Relaxed structures from a DFT study of interstitial W in Bi3SbTe6 (R-3m)

They can include metastable forms and reference structures, such as a clean host or a free molecule. Learned potentials proposed many of the starting structures, and made any amorphous part.

A periodic cell (Bi18Sb6Te36W, charge -2), relaxed in r2SCAN+rVV10:
61
Lattice="-4.3691 -2.5225 -10.4233 8.7383 5.045 -10.4233 0 -15.1351 0" pbc="T T T"
Bi 4.254 -0.049 -18.872
Sb 4.475 -7.585 -18.845
Te 2.14 -13.862 -17.085
Te 4.339 -9.955 -17.053
Te 2.22 -6.346 -16.998
Te 4.302 -2.543 -16.994
W 2.06 -3.854 -15.843
Te -0.03 -5.051 -14.501
Te 4.126 -4.975 -14.308
Te 2.117 -1.494 -14.307
Te 0.028 -12.739 -14.185
Te 6.451 -8.724 -14.191
Te 6.62 -1.213 -14.158
Te 4.371 2.518 -14.247
Te 2.236 -8.836 -14.145
Bi 2.195 -11.408 -12.468
Bi 0.055 -7.512 -12.484
Bi -2.118 -3.753 -12.485
Bi 6.507 -3.771 -12.533
Bi 4.352 -0.03 -12.532
Bi 6.58 3.776 -12.452
Sb -0.057 -15.12 -12.431
Bi -2.186 -11.311 -12.443
Sb 4.356 -7.606 -12.425
Bi 2.122 -3.813 -12.363
Te 4.261 -2.574 -10.475
Te 6.526 1.284 -10.514
Te -2.159 -13.876 -10.427
Te -0.004 -10.064 -10.421
Te 4.372 -10.047 -10.425
Te -2.198 -6.304 -10.424
Te 6.537 -6.235 -10.391
Te -4.355 -2.524 -10.426
Te 2.215 1.222 -10.396
Te 2.165 -6.344 -10.307
Te -0.057 -2.507 -10.306
Bi 0.029 -12.637 -8.368
Sb 4.385 -12.479 -8.438
Bi -2.303 -8.882 -8.438
Bi 6.541 -8.769 -8.366
Sb -0.058 -5.066 -8.358
Bi 4.324 -5.051 -8.372
Bi 2.142 -1.28 -8.367
Bi 6.418 -1.319 -8.397
Bi 2.134 -8.809 -8.316
Bi -2.206 -1.292 -8.321
Te -2.204 -11.374 -6.651
Te -2.199 -3.84 -6.652
Te -0.017 -15.124 -6.573
Te 2.275 -11.429 -6.637
Te 4.367 -7.571 -6.578
Te -0.065 -7.532 -6.644
Te 2.095 -3.826 -6.639
Te 4.36 0.061 -6.6
Te -0.006 -10.061 -3.823
Te 2.174 -6.253 -3.756
Te 0.03 -2.546 -3.764
Te 2.191 -13.819 -3.733
Bi -0.051 -12.556 -2.055
Sb 0.035 -5.011 -2.007
Te -0.005 -7.583 -0.086

A periodic cell (Bi18Sb6Te36W, charge -2), relaxed in r2SCAN+rVV10 with forces of up to 0.14 eV/Å left:
61
Lattice="-4.3691 -2.5225 -10.4233 8.7383 5.045 -10.4233 0 -15.1351 0" pbc="T T T"
Bi 4.305 0.039 -18.751
Sb 4.009 -7.612 -18.711
Te 2.083 -13.799 -17.115
Te 4.312 -2.494 -16.999
W 2.309 -8.907 -16.769
Te 2.329 -6.192 -16.658
Te 4.537 -10.166 -16.46
Te -0.012 -12.724 -14.189
Te 6.563 -8.783 -14.162
Te -0.012 -5.054 -14.205
Te 4.399 -5.062 -14.168
Te 2.14 -1.238 -14.173
Te 6.612 -1.168 -14.202
Te 4.359 2.434 -14.177
Te 2.162 -8.797 -14.076
Bi -2.211 -11.36 -12.548
Bi 2.15 -3.757 -12.461
Bi 6.608 -3.718 -12.516
Bi 6.584 3.763 -12.493
Sb -0.044 -15.125 -12.385
Bi 2.232 -11.44 -12.383
Sb 4.451 -7.532 -12.429
Bi -2.256 -3.75 -12.44
Bi 4.353 -0.091 -12.387
Bi -0.056 -7.474 -12.339
Te 6.585 -6.293 -10.643
Te 4.333 -10.117 -10.509
Te 2.205 -6.332 -10.454
Te -2.189 -13.855 -10.425
Te 8.701 -10.036 -10.432
Te -2.233 -6.261 -10.393
Te 4.409 -2.602 -10.379
Te -0.035 -2.506 -10.395
Te 2.158 1.212 -10.393
Te 6.535 1.233 -10.35
Te -0.002 -10.091 -10.349
Bi 2.149 -8.881 -8.49
Bi -2.279 -16.337 -8.359
Sb 4.372 -12.594 -8.37
Sb 0.034 -5.026 -8.353
Bi 6.538 -1.292 -8.398
Bi -0.083 -12.646 -8.334
Bi -2.266 -8.839 -8.344
Bi 6.408 -8.515 -8.3
Bi 4.62 -5.352 -8.269
Bi 2.17 -1.319 -8.341
Te -2.323 -11.402 -6.686
Te 2.217 -11.377 -6.673
Te 0.01 -7.511 -6.701
Te 2.196 -3.866 -6.666
Te -2.127 -3.772 -6.68
Te 4.393 0.052 -6.668
Te -0.021 -0.039 -6.601
Te 4.198 -7.613 -6.229
Te 0.015 -10.069 -3.886
Te 0.005 -2.546 -3.797
Te 2.301 1.269 -3.82
Te 2.114 -6.247 -3.749
Bi 0.103 -12.587 -2.084
Sb 0.008 -5.077 -1.96
Te 0.033 -7.475 -0.084

A periodic cell (Bi18Sb6Te36W, charge -4), relaxed in r2SCAN+rVV10:
61
Lattice="-4.3691 -2.5225 -10.4233 8.7383 5.045 -10.4233 0 -15.1351 0" pbc="T T T"
Sb 3.889 -6.897 -18.767
Bi 4.494 -0.683 -18.701
Te 4.294 -10.045 -17.096
Te 2.199 1.084 -17.148
W 4.389 -5.043 -16.724
Te 2.028 -6.384 -16.496
Te 4.293 -2.478 -16.126
Te 0.125 -12.702 -14.354
Te -0.038 -4.981 -14.267
Te 4.384 2.492 -14.303
Te 2.252 -8.897 -14.231
Te 6.471 -8.851 -14.163
Te 6.663 -1.17 -14.156
Te 1.99 -1.185 -14.098
Te 4.323 -5.16 -13.96
Bi -2.007 -11.345 -12.596
Bi 0.03 -7.559 -12.586
Bi 2.169 -11.364 -12.481
Bi -2.216 -3.727 -12.514
Bi 6.549 3.669 -12.471
Sb -0.129 -15.025 -12.388
Bi 6.64 -3.76 -12.446
Bi 4.334 0.075 -12.448
Sb 4.447 -7.743 -12.312
Bi 2.068 -3.656 -12.326
Te -2.046 -6.162 -10.616
Te 0.029 -10.039 -10.485
Te 6.473 -6.4 -10.539
Te 4.299 -2.518 -10.493
Te -0.096 -2.409 -10.453
Te 6.611 1.211 -10.524
Te 2.11 -13.85 -10.398
Te -2.276 -13.746 -10.414
Te 4.369 -10.179 -10.412
Te 2.235 -6.295 -10.367
Te 8.718 4.991 -10.437
Bi 7.009 -1.65 -8.474
Bi -0.155 -12.523 -8.399
Bi 2.116 -8.827 -8.396
Bi -2.74 -8.721 -8.352
Sb -0.033 -5.089 -8.447
Bi 4.362 -5.017 -8.443
Bi 2.171 -1.189 -8.379
Bi -2.336 -16.382 -8.33
Bi 6.573 -8.898 -8.329
Sb 4.387 2.431 -8.317
Te -0.09 -7.482 -6.756
Te 4.422 -0.012 -6.751
Te -0.088 -15.074 -6.663
Te 2.213 -11.393 -6.704
Te 4.361 -7.559 -6.667
Te -2.179 -3.918 -6.749
Te 2.144 -3.784 -6.72
Te -2.067 -11.318 -6.118
Te 2.2 -6.234 -3.894
Te -0.008 -2.439 -3.934
Te 2.232 -13.737 -3.814
Te 0.07 -10.045 -3.793
Sb 0.096 -4.927 -2.166
Bi 0.004 -12.666 -2.025
Te 0.224 -7.419 -0.439

A periodic cell (Bi18Sb6Te36W, charge +4, atomic moments summing to 1.8 μB), relaxed in r2SCAN+rVV10 with forces of up to 0.24 eV/Å left:
61
Lattice="-4.3691 -2.5225 -10.4233 8.7383 5.045 -10.4233 0 -15.1351 0" pbc="T T T"
Sb 4.316 -7.534 -18.762
Bi 4.448 -0.058 -18.829
Te 2.164 -13.883 -17.085
Te 4.333 -10.006 -17.068
Te 2.227 -6.295 -17.106
Te 4.375 -2.53 -17.063
Te 4.44 2.565 -14.272
Te 2.248 -8.815 -14.199
Te 6.519 -8.766 -14.217
Te -0.011 -5.09 -14.237
Te 4.331 -5.09 -14.2
Te 6.595 -1.214 -14.198
Te 0.047 -12.844 -14.128
Te 2.008 -1.11 -14.132
Bi -2.25 -11.382 -12.488
Bi 2.33 -11.314 -12.462
Bi 6.625 -11.308 -12.521
Bi 0.021 -7.631 -12.474
Sb 4.362 -7.523 -12.507
Bi -2.174 -3.901 -12.452
Bi 2.124 -3.828 -12.489
Bi 6.507 -3.734 -12.475
Bi 4.47 0.108 -12.463
Sb 0.023 0.011 -12.135
Te 4.38 -10.083 -10.467
Te 6.566 1.267 -10.468
Te -2.199 -13.872 -10.357
Te 0.012 -10.134 -10.435
Te -2.181 -6.305 -10.442
Te 2.192 -6.31 -10.448
Te 6.555 -6.303 -10.444
Te -4.352 -2.511 -10.434
Te -0.004 -2.538 -10.354
Te 4.336 -2.492 -10.435
Te 2.223 -13.85 -10.312
Sb 4.386 2.531 -8.563
Bi 6.628 -1.251 -8.451
Bi -0.106 -12.72 -8.387
Bi -2.171 -8.884 -8.381
Bi 2.229 -8.77 -8.449
Bi 6.541 -8.729 -8.403
Bi 4.328 -5.005 -8.379
Bi 2.039 -1.298 -8.388
Sb 0.003 -5.108 -8.336
Bi -2.233 -1.29 -8.313
Te -2.259 -11.387 -6.653
Te 0.029 -7.538 -6.682
Te 2.114 -3.829 -6.653
Te 2.222 -11.394 -6.629
Te 4.362 -7.559 -6.639
Te -2.13 -3.858 -6.644
Te -0.041 -0.025 -6.558
Te 4.349 0.055 -6.631
W 4.36 2.519 -5.427
Te -0.042 -10.075 -3.811
Te 2.127 -6.318 -3.773
Te 0.032 -2.582 -3.794
Te 2.435 1.402 -3.623
Sb 0.036 -5.072 -2.084
Bi -0.096 -12.546 -2.029
Te 0.001 -7.561 -0.026

A periodic cell (Bi18Sb6Te36W, charge +6), relaxed in r2SCAN+rVV10 with forces of up to 0.10 eV/Å left:
61
Lattice="-4.3691 -2.5225 -10.4233 8.7383 5.045 -10.4233 0 -15.1351 0" pbc="T T T"
Bi 4.529 -0.088 -18.869
Sb 4.337 -7.524 -18.763
Te 4.344 -10.003 -17.075
Te 2.244 -6.319 -17.086
Te 4.384 -2.53 -17.051
Te 2.265 1.309 -16.97
Te 4.428 -12.575 -14.28
Te 0.018 -12.896 -14.211
Te 2.238 -8.84 -14.225
Te 6.525 -8.793 -14.195
Te 4.335 -5.154 -14.164
Te 0.002 -5.114 -14.207
Te 6.571 -1.208 -14.223
Te 1.959 -1.104 -14.209
Bi -2.261 -11.374 -12.454
Bi 2.273 -11.35 -12.535
Bi 6.642 -11.298 -12.487
Bi 0.041 -7.648 -12.473
Sb 4.373 -7.548 -12.533
Bi 2.125 -3.833 -12.46
Bi 6.503 -3.708 -12.473
Bi 4.412 0.077 -12.542
Bi -2.142 -3.878 -12.444
Sb -0.012 -0.01 -12.203
Te -2.201 -13.868 -10.372
Te 4.34 -10.159 -10.374
Te 0.002 -10.131 -10.405
Te -2.183 -6.316 -10.442
Te 2.168 -6.299 -10.431
Te 6.548 -6.301 -10.443
Te -4.354 -2.515 -10.43
Te 0 -2.542 -10.371
Te 4.337 -2.5 -10.406
Te 6.481 1.269 -10.37
Te 2.208 1.273 -10.303
Sb 4.329 2.498 -8.739
Bi -0.102 -12.706 -8.378
Bi -2.139 -8.893 -8.355
Bi 2.215 -8.732 -8.406
Bi 6.557 -8.644 -8.444
Bi 4.338 -4.973 -8.355
Bi 2.054 -1.305 -8.373
Bi 6.65 -1.28 -8.399
Sb 0.018 -5.092 -8.336
Bi -2.21 -1.278 -8.297
Te 0.017 -7.512 -6.665
Te -2.249 -11.403 -6.639
Te 4.366 -7.553 -6.627
Te -2.127 -3.849 -6.65
Te 2.11 -3.819 -6.636
Te -0.031 -0.019 -6.554
Te 2.189 -11.373 -6.507
Te 4.352 0.02 -6.509
W 4.483 -12.537 -5.803
Te -0.054 -10.054 -3.782
Te 0.016 -2.564 -3.772
Te 2.072 -6.281 -3.736
Te 2.455 1.416 -3.683
Sb 0.018 -5.048 -2.108
Bi -0.061 -12.533 -2.022
Te -0.001 -7.585 -0.011

A periodic cell (Bi18Sb6Te36W, charge +3, atomic moments summing to 2.5 μB), relaxed in r2SCAN+rVV10 with forces of up to 0.18 eV/Å left:
61
Lattice="-4.3691 -2.5225 -10.4233 8.7383 5.045 -10.4233 0 -15.1351 0" pbc="T T T"
Sb 4.331 -7.536 -18.76
Bi 4.458 -0.062 -18.838
Te 4.337 -10.013 -17.067
Te 2.225 -6.288 -17.105
Te 4.391 -2.53 -17.068
Te 2.136 1.234 -17.105
Te 4.426 2.556 -14.273
Te 2.256 -8.81 -14.195
Te 6.515 -8.763 -14.208
Te -0.011 -5.089 -14.235
Te 4.332 -5.087 -14.189
Te 6.603 -1.21 -14.195
Te 0.029 -12.805 -14.119
Te 2.032 -1.14 -14.121
Bi -2.25 -11.376 -12.485
Bi 6.619 -11.312 -12.517
Bi 0.029 -7.633 -12.483
Sb 4.367 -7.533 -12.479
Bi -2.163 -3.874 -12.459
Bi 2.129 -3.828 -12.487
Bi 6.513 -3.727 -12.482
Bi 2.328 -11.32 -12.448
Bi 4.467 0.11 -12.448
Sb 0.013 -15.126 -12.175
Te 4.382 -10.085 -10.475
Te 6.567 1.272 -10.477
Te 0.015 -10.132 -10.439
Te -2.18 -6.31 -10.435
Te 2.184 -6.305 -10.441
Te 6.552 -6.302 -10.435
Te 4.344 -2.488 -10.439
Te 2.188 1.262 -10.384
Te -2.214 -13.866 -10.35
Te -0.005 -2.55 -10.349
Sb 4.344 2.507 -8.473
Bi -0.093 -12.715 -8.393
Bi -2.162 -8.879 -8.387
Bi 2.233 -8.766 -8.445
Bi 6.543 -8.72 -8.413
Bi 4.337 -5 -8.387
Bi 2.053 -1.291 -8.394
Bi 6.634 -1.246 -8.447
Sb 0.009 -5.092 -8.337
Bi -2.224 -1.285 -8.33
Te 2.229 -11.383 -6.661
Te 0.033 -7.541 -6.68
Te 4.364 0.055 -6.657
Te -2.255 -11.384 -6.65
Te 4.371 -7.546 -6.645
Te -2.135 -3.852 -6.644
Te 2.121 -3.826 -6.65
Te -0.038 -0.024 -6.566
W 4.37 2.524 -5.339
Te -0.04 -10.076 -3.809
Te 2.127 -6.319 -3.767
Te 0.037 -2.588 -3.783
Te 2.34 1.35 -3.695
Sb 0.028 -5.065 -2.057
Bi -0.07 -12.549 -2.038
Te 0 -7.569 -0.018
Te 0.013 0.007 -0.015

A periodic cell (Bi18Sb6Te36W, charge +5, atomic moments summing to 1.1 μB), relaxed in r2SCAN+rVV10 with forces of up to 0.15 eV/Å left:
61
Lattice="-4.3691 -2.5225 -10.4233 8.7383 5.045 -10.4233 0 -15.1351 0" pbc="T T T"
Bi 4.486 -0.074 -18.842
Sb 4.326 -7.523 -18.73
Te 1.993 -13.98 -17.177
Te 4.323 -10.02 -17.056
Te 2.223 -6.271 -17.091
Te 4.391 -2.524 -17.055
Te 4.435 -12.572 -14.285
Te 2.247 -8.809 -14.215
Te 6.516 -8.756 -14.214
Te -0.01 -5.065 -14.225
Te 4.324 -5.063 -14.186
Te 6.603 -1.218 -14.211
Te 0.007 -12.856 -14.088
Te 1.981 -1.138 -14.087
Bi 2.333 -11.315 -12.474
Bi 6.626 -11.308 -12.534
Bi 0.043 -7.63 -12.483
Sb 4.352 -7.51 -12.538
Bi 6.52 -3.717 -12.482
Bi 4.475 0.113 -12.472
Bi -2.267 -11.374 -12.441
Bi -2.176 -3.915 -12.436
Bi 2.123 -3.846 -12.441
Sb -0.006 -0.003 -12.095
Te 4.374 -10.067 -10.518
Te 6.578 1.256 -10.517
Te 0.019 -10.125 -10.427
Te -2.179 -6.31 -10.423
Te 2.184 -6.305 -10.424
Te 6.551 -6.299 -10.426
Te 4.348 -2.486 -10.426
Te 2.183 1.26 -10.412
Te -2.208 -13.866 -10.326
Te -0.005 -2.546 -10.325
Sb 4.371 -12.608 -8.738
Bi -0.105 -12.722 -8.369
Bi -2.151 -8.895 -8.37
Bi 2.246 -8.751 -8.43
Bi 6.546 -8.688 -8.421
Bi 4.329 -4.982 -8.369
Bi 2.036 -1.303 -8.375
Bi 6.653 -1.248 -8.433
Sb 0.02 -5.104 -8.307
Bi -2.253 -1.302 -8.312
Te 2.381 -11.458 -6.743
Te 0.047 -7.551 -6.667
Te 4.368 0.224 -6.747
Te -2.238 -11.391 -6.632
Te 4.378 -7.545 -6.632
Te -2.148 -3.861 -6.636
Te 2.124 -3.811 -6.632
Te -0.062 -0.041 -6.561
W 4.374 2.518 -5.241
Te -0.023 -10.088 -3.799
Te 2.147 -6.338 -3.762
Te 0.042 -2.589 -3.792
Te 2.392 1.382 -3.66
Sb 0.042 -5.087 -2.113
Bi -0.11 -12.541 -2.014
Te 0 -7.569 -0.001
Te 0.001 0.002 -0.002

A periodic cell (Bi36Sb12Te72W, charge -1, atomic moments summing to 0.8 μB), relaxed in r2SCAN+rVV10:
121
Lattice="-4.3691 -12.6126 10.4233 -13.1074 2.5225 10.4233 -13.1074 -2.5225 -10.4233" pbc="T T T"
Te -13.093 -2.517 -10.389
Te -15.348 -3.824 -6.661
Te -11.041 -3.739 -6.483
Te -15.336 -6.265 -3.774
Te -8.75 -2.776 -3.786
Te -13.191 -2.49 -3.778
Te -17.496 -2.602 -3.722
Bi -15.296 -8.822 -2.078
Bi -13.17 -5.043 -2.092
Bi -6.509 -1.3 -2.064
Bi -19.689 -1.286 -2.04
Bi -15.351 -1.277 -1.995
Bi -11.013 -1.305 -2.037
Sb -8.772 -5.071 -1.854
Sb -17.548 -5.044 -1.932
Te -15.296 -11.342 0.02
Te -17.483 -7.576 0.013
Te -13.112 -7.566 0.022
Te -19.642 -3.816 0.004
Te -15.276 -3.833 -0.008
Te -13.107 -0.021 -0.015
Te -8.745 -0.027 -0.021
Te -4.402 -0.026 -0.028
Te -8.761 -7.594 0.058
Te -10.964 -3.779 0.066
Te -6.527 -3.769 0.065
Te -17.523 -0.033 0.078
Bi -21.854 -10.105 2.043
Sb -17.489 -10.088 2.024
Bi -6.584 -6.305 2.045
Bi -17.412 -2.595 2.036
Bi -8.743 -2.547 2.04
Sb -4.394 -2.538 2.039
Bi -19.671 -13.878 2.068
Bi -15.259 -13.851 2.068
Bi -13.121 -10.089 2.071
Bi -24.042 -6.266 2.083
Bi -19.663 -6.272 2.08
Bi -15.31 -6.312 2.068
Bi -10.932 -6.307 2.065
Bi -26.211 -2.56 2.088
Sb -13.081 -2.533 2.062
Sb -21.763 -2.434 2.218
Te -17.507 -12.559 3.749
Te -24.122 -8.871 3.729
Te -19.635 -8.882 3.745
Te -21.875 -12.627 3.815
Te -15.386 -8.876 3.776
Te -10.884 -8.877 3.788
Te -6.617 -8.875 3.767
Te -26.243 -5.067 3.846
Te -8.757 -5.055 3.83
Te -13.14 -4.994 3.79
Te -4.382 -4.994 3.762
Te -15.25 -1.303 3.77
Te -11 -1.292 3.761
Te -6.508 -1.302 3.762
Te -19.609 -1.246 3.834
Te -13.133 -12.612 3.865
Te -17.512 -5.075 3.86
Te -21.87 -5.19 3.984
W -21.87 -2.55 4.868
Te -21.872 -7.671 6.646
Te -26.206 -7.609 6.643
Te -13.118 -7.571 6.601
Te -4.368 -7.562 6.616
Te -19.887 -3.665 6.637
Te -23.787 -3.649 6.571
Te -17.409 0.04 6.614
Te -8.741 0.002 6.619
Te -24.113 -11.335 6.704
Te -19.633 -11.34 6.706
Te -15.37 -11.348 6.68
Te -10.859 -11.334 6.675
Te -6.593 -11.307 6.688
Te -17.506 -7.634 6.686
Te -8.732 -7.628 6.681
Te -15.246 -3.741 6.652
Te -10.973 -3.743 6.685
Te -6.492 -3.749 6.69
Te -13.08 -0.056 6.696
Bi -24.062 -6.375 8.336
Bi -17.438 -2.48 8.338
Bi -21.885 -10.14 8.425
Sb -17.51 -10.106 8.409
Bi -13.135 -10.096 8.373
Sb -8.747 -10.097 8.402
Bi -4.367 -10.08 8.405
Bi -19.739 -6.367 8.373
Bi -15.295 -6.281 8.366
Bi -10.946 -6.314 8.383
Bi -6.559 -6.312 8.408
Bi -8.745 -2.531 8.39
Bi -15.268 1.266 8.415
Bi -10.918 1.26 8.399
Sb -26.245 -10.15 8.478
Sb -13.053 -2.492 8.485
Te -26.221 -12.548 10.425
Te -24.053 -8.79 10.424
Te -19.682 -8.822 10.405
Te -15.312 -8.839 10.411
Te -10.948 -8.84 10.417
Te -6.568 -8.839 10.429
Te -17.514 -5.043 10.402
Te -13.122 -5.045 10.414
Te -8.76 -5.048 10.425
Te -15.319 -1.28 10.391
Te -10.936 -1.264 10.426
Bi -15.297 -11.34 12.444
Sb -13.115 -7.561 12.418
Bi -19.671 -11.36 12.488
Bi -10.925 -11.355 12.462
Bi -24.055 -11.257 12.467
Bi -17.483 -7.573 12.452
Sb -21.846 -7.541 12.482
Bi -15.298 -3.782 12.467
Te -17.484 -10.096 14.221
Te -21.85 -10.026 14.187
Te -13.13 -10.029 14.162
Te -15.261 -6.347 14.165
Te -15.229 -8.791 17.113

A periodic cell (Bi36Sb12Te72W, charge +4, atomic moments summing to 1.8 μB), relaxed in r2SCAN+rVV10:
121
Lattice="-4.3691 -12.6126 10.4233 -13.1074 2.5225 10.4233 -13.1074 -2.5225 -10.4233" pbc="T T T"
Te -15.311 -3.815 -6.685
Te -17.467 -2.601 -3.775
Te -13.14 -2.498 -3.787
Te -15.309 -6.261 -3.736
Te -10.725 -6.191 -3.628
Te -8.739 -2.768 -3.612
Bi -15.264 -8.807 -2.067
Sb -17.478 -5.047 -2.095
Bi -19.676 -1.271 -2.108
Bi -13.134 -4.933 -2
Bi -15.332 -1.24 -2.029
Bi -11.029 -1.224 -1.98
Bi -6.442 -1.22 -1.97
Sb -8.722 -5.017 -1.573
Te -19.639 -3.802 -0.079
Te -19.659 -11.353 0.004
Te -15.285 -11.346 0.029
Te -17.474 -7.563 0.036
Te -21.846 -7.54 0.01
Te -13.079 -7.549 0.004
Te -15.292 -3.781 0.005
Te -26.189 -0.014 0.008
Te -17.507 -0.016 0.008
Te -8.745 -0.026 0.006
Te -4.371 -0.017 -0.011
Te -8.74 -7.603 0.101
Te -10.951 -3.764 0.091
Te -6.536 -3.773 0.089
Sb -21.865 -2.543 1.591
Bi -19.628 -13.835 2.041
Bi -15.255 -13.741 1.972
Bi -21.849 -10.086 2.02
Sb -17.474 -10.069 2.002
Bi -13.101 -10.036 2.042
Bi -24.147 -6.345 1.985
Bi -19.559 -6.344 1.994
Bi -15.256 -6.324 2.039
Bi -26.237 -2.611 2.018
Bi -17.457 -2.633 2.013
Bi -10.911 -6.294 2.121
Bi -6.546 -6.306 2.126
Sb -13.106 -2.517 2.114
Bi -8.731 -2.499 2.125
Sb -4.34 -2.505 2.112
Te -21.848 -4.798 3.629
Te -23.816 -1.362 3.635
Te -19.861 -1.37 3.645
Te -17.458 -12.543 3.726
Te -24.101 -8.853 3.717
Te -19.598 -8.852 3.725
Te -15.354 -8.861 3.746
Te -15.28 -1.306 3.748
Te -21.833 -12.601 3.779
Te -13.116 -12.566 3.798
Te -10.862 -8.869 3.79
Te -6.6 -8.882 3.787
Te -26.24 -5.067 3.798
Te -17.447 -5.07 3.799
Te -13.119 -4.967 3.787
Te -4.352 -4.974 3.789
Te -10.993 -1.268 3.783
Te -6.477 -1.27 3.778
Te -8.734 -5.035 3.857
W -21.845 -2.523 5.218
Te -24.094 -11.309 6.643
Te -21.84 -7.608 6.635
Te -17.455 0.024 6.643
Te -8.747 -0.007 6.579
Te -19.606 -11.317 6.686
Te -15.359 -11.331 6.711
Te -10.86 -11.326 6.716
Te -6.612 -11.306 6.696
Te -26.189 -7.599 6.682
Te -17.501 -7.633 6.709
Te -13.125 -7.578 6.657
Te -8.742 -7.639 6.706
Te -4.361 -7.559 6.654
Te -15.276 -3.75 6.702
Te -11.002 -3.776 6.657
Te -6.486 -3.774 6.659
Te -13.129 -0.068 6.651
Te -19.877 -3.677 6.807
Sb -26.22 -10.094 8.327
Sb -13.136 -2.538 8.326
Bi -8.751 -2.544 8.311
Bi -10.935 1.264 8.311
Bi -21.855 -10.141 8.392
Sb -17.486 -10.112 8.43
Bi -13.109 -10.094 8.415
Sb -8.735 -10.082 8.428
Bi -4.378 -10.082 8.392
Bi -23.956 -6.385 8.416
Bi -15.33 -6.345 8.396
Bi -10.936 -6.327 8.397
Bi -6.558 -6.32 8.396
Bi -17.454 -2.431 8.425
Bi -15.264 1.288 8.395
Bi -19.703 -6.435 8.465
Te -26.216 -12.574 10.337
Te -17.484 -12.617 10.395
Te -24.03 -8.827 10.428
Te -19.673 -8.835 10.406
Te -15.301 -8.829 10.431
Te -10.924 -8.829 10.428
Te -17.505 -5.031 10.431
Te -13.108 -5.025 10.449
Te -15.29 -1.26 10.43
Te -10.942 -1.269 10.35
Bi -24.106 -11.265 12.439
Sb -13.116 -7.577 12.428
Bi -19.692 -11.371 12.504
Bi -15.295 -11.336 12.465
Bi -10.914 -11.331 12.464
Sb -21.839 -7.559 12.531
Bi -17.472 -7.574 12.468
Bi -15.323 -3.808 12.468
Te -21.873 -10.057 14.173
Te -17.49 -10.096 14.208
Te -13.109 -10.02 14.153
Te -15.237 -6.351 14.162
Te -15.248 -8.773 17.074

A periodic cell (Bi36Sb12Te72W, charge +2, atomic moments summing to 1.7 μB), relaxed in r2SCAN+rVV10:
121
Lattice="-4.3691 -12.6126 10.4233 -13.1074 2.5225 10.4233 -13.1074 -2.5225 -10.4233" pbc="T T T"
Te -13.081 -2.519 -10.347
Te -15.348 -3.826 -6.657
Te -10.982 -3.743 -6.527
Te -15.329 -6.268 -3.699
Te -8.735 -2.756 -3.674
Te -17.501 -2.606 -3.68
Te -13.18 -2.494 -3.744
Bi -15.253 -8.808 -2.055
Bi -13.145 -4.981 -2.013
Bi -19.689 -1.282 -2.001
Bi -15.342 -1.254 -1.971
Bi -11.011 -1.261 -1.978
Bi -6.457 -1.249 -1.962
Sb -17.531 -5.025 -1.927
Sb -8.734 -5.038 -1.693
Te -13.087 -7.557 0.04
Te -19.636 -3.805 0.028
Te -15.282 -3.796 0.039
Te -13.096 -0.011 0.004
Te -8.741 -0.025 0.019
Te -4.385 -0.015 0.019
Te -19.665 -11.355 0.051
Te -15.284 -11.345 0.075
Te -21.848 -7.563 0.054
Te -17.473 -7.572 0.074
Te -8.741 -7.589 0.085
Te -10.944 -3.776 0.08
Te -6.535 -3.778 0.079
Te -17.505 -0.016 0.079
Bi -15.249 -13.778 2.028
Sb -17.479 -10.082 2.049
Bi -24.137 -6.332 2.023
Bi -19.571 -6.33 2.029
Bi -19.646 -13.844 2.095
Bi -21.854 -10.099 2.075
Bi -13.102 -10.061 2.083
Bi -15.269 -6.317 2.081
Bi -10.908 -6.294 2.117
Bi -6.558 -6.301 2.11
Bi -26.238 -2.599 2.055
Bi -17.476 -2.608 2.064
Sb -13.089 -2.52 2.104
Bi -8.732 -2.525 2.102
Sb -4.37 -2.517 2.113
Sb -21.871 -2.555 2.25
Te -21.852 -12.614 3.834
Te -17.471 -12.542 3.77
Te -24.113 -8.868 3.757
Te -19.6 -8.864 3.762
Te -15.355 -8.864 3.781
Te -10.851 -8.862 3.803
Te -6.598 -8.868 3.793
Te -26.235 -5.064 3.834
Te -17.46 -5.068 3.843
Te -13.107 -4.966 3.802
Te -4.371 -4.976 3.804
Te -15.24 -1.302 3.765
Te -10.979 -1.279 3.786
Te -6.494 -1.287 3.794
Te -13.108 -12.582 3.852
Te -21.853 -5.096 3.871
Te -8.731 -5.037 3.862
Te -19.568 -1.211 3.947
W -21.835 -2.505 4.983
Te -24.114 -11.335 6.74
Te -19.617 -11.327 6.739
Te -15.362 -11.331 6.74
Te -10.852 -11.325 6.747
Te -6.603 -11.308 6.747
Te -26.197 -7.624 6.725
Te -21.853 -7.643 6.681
Te -17.507 -7.643 6.731
Te -13.118 -7.57 6.679
Te -8.735 -7.635 6.739
Te -4.364 -7.566 6.687
Te -10.989 -3.753 6.738
Te -6.498 -3.754 6.747
Te -23.828 -3.67 6.739
Te -19.867 -3.68 6.744
Te -15.262 -3.749 6.725
Te -13.096 -0.07 6.742
Te -17.404 0.044 6.688
Te -8.751 -0.012 6.675
Bi -21.865 -10.145 8.449
Bi -13.111 -10.089 8.439
Bi -4.37 -10.079 8.441
Bi -23.993 -6.379 8.414
Bi -15.33 -6.313 8.393
Bi -10.933 -6.321 8.43
Bi -6.553 -6.317 8.438
Bi -17.449 -2.465 8.402
Bi -8.752 -2.535 8.422
Bi -10.924 1.251 8.424
Sb -26.224 -10.151 8.495
Sb -17.485 -10.108 8.461
Sb -8.735 -10.083 8.463
Bi -19.714 -6.4 8.466
Sb -13.077 -2.507 8.488
Bi -15.25 1.283 8.461
Te -19.665 -8.818 10.436
Te -17.498 -5.033 10.449
Te -10.96 -1.28 10.447
Te -26.214 -12.582 10.46
Te -24.03 -8.814 10.465
Te -15.301 -8.829 10.457
Te -10.929 -8.834 10.468
Te -13.115 -5.042 10.484
Te -15.303 -1.272 10.462
Bi -19.666 -11.357 12.53
Bi -24.096 -11.311 12.494
Bi -15.29 -11.335 12.483
Bi -10.919 -11.34 12.5
Sb -21.835 -7.551 12.526
Bi -17.468 -7.573 12.493
Sb -13.114 -7.583 12.468
Bi -15.317 -3.802 12.512
Te -17.468 -10.089 14.245
Te -21.846 -10.024 14.19
Te -13.114 -10.027 14.191
Te -15.236 -6.354 14.2
Te -15.233 -8.798 17.17
